Computed values

BaSn3S4 (Cmmm) by TPSS (remark: doubtful: the gap is so narrow that the bands may be crossed or inverted) => calculated band gap 0.10 eV